Compound & Space group & Case & observed & Method & Remark & Result \\
\hline
Hg5SeTe4 & I-4 & - & - & Stillinger-Weber (force field) & - & Hill shear modulus 15.12 GPa; Hill Young's modulus EH 40.69 GPa; elastic modulus C11 61.62 GPa; elastic modulus C12 33.90 GPa; elastic modulus C13 36.49 GPa; elastic modulus C33 59.10 GPa \\
HfSnSi2O8 & I-4m2 & - & - & MACE-MPA-0 (machine-learned potential) & - & bulk modulus K 205 GPa \\
CaMgAsI & Pmm2 & - & - & GGA-PBEsol & doubtful & harmonic average of the effective mass of holes over crystal directions 1.895 m_e \\
SiSn & R-3m & +2% biaxial strain in the (11-20) plane, other dimensions held & - & PET-OMat-S (machine-learned potential) & - & lowest zone-center optical phonon frequency (negative if imaginary) 53.76 cm-1 \\
MgZn2S2Se & P3m1 & at 4 GPa & - & PET-MAD-S 1.6 (machine-learned potential) & - & cell volume per atom 20.5 Å^3/atom \\
NiAs-type MoN & P63/mmc & +6.75% shear strain between [11-20] and [0001] & - & SCAN & - & DOS within ~0.2 eV of EF 0.459 states/eV per atom; average Fermi velocity 6.877 10⁵ m/s \\
AuCu5Sn6 & P-3m1 & at 4 GPa & - & r²SCAN & - & cell volume per atom 18.6 Å^3/atom \\
Fe3Rh & R-3m & - & - & MACE-MPA-0 (machine-learned potential) & - & elastic modulus C44 67.09 GPa; Poisson's ratio (Voigt–Reuss–Hill average) 0.334; polycrystalline longitudinal sound velocity 5.769 km s⁻¹; aggregate shear-wave velocity VS 2.883 km s⁻¹; θD^el 410.7 K \\
TiNbNi4Al2 & P4/mmm & - & - & GGA-PBEsol & doubtful: it includes the strain energy of another functional's geometry & ΔHf -0.55 eV atom⁻¹ \\
PbZrO3 & Amm2 & -1% biaxial strain in the (001) plane & - & vdW-DF & - & theoretical energy band gap 2.85 eV \\
W3Mo5N8 & P-3m1 & at 12 GPa & - & PW91 & - & DOS within ~0.4 eV of EF 0.375 states/eV per atom \\
CaCd2ZnO4 & Cm & - & - & MACE-MPA-0 (machine-learned potential) & - & bulk modulus K 88 GPa \\
HfMoWTiO8 & Pmmm & - & - & PET-OMat-S (machine-learned potential) & doubtful: it relaxed to a cell whose proportions differ from the given one's by over 8% & cell volume per atom 12.0 Å^3/atom \\
Ba2HfPbO6 & P4/mmm & - & - & GGA-PBEsol & - & theoretical Eg^dir 1.609 eV \\
pre-perovskite PbTiO3 & - & +2% uniaxial strain along [001] & - & GGA-PBE & - & harmonic average of the effective mass of holes over crystal directions 1.190 m_e; strain energy Es 2.566 meV per atom; uniaxial stress σ (positive in tension) 2.710 GPa \\
39R-SiC & R3m & - & a = 3.08, c = 83.1 Å (33R); SiC (α, P63mc): density 3.17 g/cm³ (ceramic, sintered with B and Al additions, about 99% dense) & GGA-PBE & - & a-axis lattice constant 3.095 Å; c 98.69 Å; ρ_calc 3.172 g/cm3; mean nearest-neighbor separation 1.895 Å; smallest separation between any silicon atom and another atom 1.894 Å \\